Calculated properties

hexagonal Al7Sb (P-6m2) by MACE-MPA-0 (machine-learned potential) → modulus of rigidity (Hill average) 10.50 GPa, Hill-averaged Young's modulus 29.95 GPa, elastic constant C11 91.01 GPa, elastic constant C12 61.01 GPa, elastic constant C13 51.87 GPa, elastic constant C33 94.85 GPa
trigonal InGa2Al3Sb6 (P3m1) by vdW-DF3-opt2 → ΔE_f -0.12 eV per atom
CsLiMgS2 (C2/m) by r²SCAN → frequency of the lowest Γ-point optical mode (negative values denote imaginary frequencies) 43.29 1/cm
monoclinic Sn2HfGeN4 (Cm) by PET-MAD-S 1.6 (machine-learned potential) → modulus of rigidity (Hill average) 52.03 GPa, Hill-averaged Young's modulus 132.8 GPa, ν_VRH 0.276, longitudinal wave speed c_L in a polycrystal 4.776 km s⁻¹, isotropic aggregate V_S 2.656 km s⁻¹, Debye temperature from elastic constants 354.5 K
rhombohedral Cu5Pb (R32) by PBEsol → calculated band gap 0.00 eV
Ca4Pd4ZnHg (C2/m) by MS0 → density of states within about 0.2 eV of the Fermi energy 0.411 states/eV per atom
cubic Sr2VWO6 (Fm-3m) by r²SCAN (remark: not the ground state; doubtful) → frequency of the lowest Γ-point optical mode (negative values denote imaginary frequencies) -83.33 1/cm
PdNi2AgSn2 (Cmmm) by HSE03 → frequency of the lowest Γ-point optical mode (negative values denote imaginary frequencies) 24.09 1/cm
BeCuAgGeTe4 (I-4) by rVV10 (remark: doubtful: it includes the strain energy of another functional's geometry) → ΔE_f -0.06 eV per atom
monoclinic CuInAg (P21/m) by MACE-MPA-0 (machine-learned potential) → frequency of the lowest Γ-point optical mode (negative values denote imaginary frequencies) 56.48 1/cm
Ba6Se3TeS2 (C2/m), -1% biaxial strain in the (001) plane by r²SCAN (remark: without LO-TO splitting) → highest phonon wavenumber at q = 0 (without LO–TO splitting) 186 1/cm
monoclinic ordered MgBr0.5I1.5 (Pm), -1.5% uniaxial strain along [010] by HSE06+D3 → longest Mg bond length in the first coordination shell 2.922 angstrom, average transverse strain 0.352 %